Simulation summary

With DFT (r2SCAN), we obtain for a TiTa5C6(10-1) slab [C2/m] a work function φ of 3.53 eV. With DFT (r2SCAN), we obtain for PaCF [R-3m] a compression modulus of 158 GPa.